Si4O5N2 (amorphous), one He atom, at one cell's lowest site, centred 2.92 Å from the nearest atom of the undisturbed glass, closest contact He to O 2.93 Å / r2SCAN on r2SCAN+rVV10 geometries (remark: not checked against measurements; a learned potential made the glass) / solution energy (relative to the free gas, negative if bound) 0.00 eV
tetragonal Ti2CN (I41/amd), silver substituting for carbon, an ordered alloy / PBEsol on r2SCAN geometries (remark: not checked against measurements) / dissolution energy of Ag with bulk Ag and diamond as reference states 6.07 eV
cubic titanium(III) nitride (TiN) (Fm-3m), argon interstitial defect, most stable site, Ar takes a site of N and pushes that atom out, Ar next to 6 N and 6 Ti, host N displaced off the lattice sites, Ar taken from Ar gas / r2SCAN (remark: not checked against measurements; the small cell strains the interstitial, raising its energy) / E_sol (no ZPE) 14.78 eV / E_sol (with ZPE) 14.84 eV
Cu interstitial in a-Ta3N5, charge +2, Fermi level at mid-gap, mean over cells' lowest sites / HSE06 on r2SCAN geometries (remark: not checked against measurements; a learned potential made the glass) / solution energy referenced to the isolated Cu atom -3.47 eV
an extra Tl atom in amorphous Si3N4, charge +1, Fermi level at mid-gap, mean over cells' lowest sites / r2SCAN (remark: not checked against measurements; a learned potential made the glass; the guest binds to a flaw of the glass in some cells; the glass settled further in some cells) / E_sol vs. bulk Tl 1.56 eV / solution energy referenced to the isolated Tl atom -0.53 eV
an extra Al atom in amorphous sp²-bonded BN, charge +1, Fermi level at mid-gap, mean over cells' lowest sites / PBEsol on r2SCAN geometries (remark: not checked against measurements; the glass is a bond-switching model) / E_sol vs. bulk Al -3.22 eV / solution energy referenced to the isolated Al atom -7.03 eV
cubic scandium trialuminide (Al3Sc) (Pm-3m), nickel substituting for aluminum / optB86b-vdW on r2SCAN geometries (remark: not checked against measurements) / Ni impurity formation energy, referenced to bulk Ni and bulk Al -0.29 eV
W interstitial in a-Ta4N5, relaxed from the largest voids, mean over sites / RPBE on r2SCAN geometries (remark: not checked against measurements; a learned potential made the glass; the glass settled further at some sites) / E_sol vs. bulk W 1.47 eV